First-principles data

* GaInNSb (P3m1), at 1 GPa: r²SCAN computed VBM–CBM gap 0.00 eV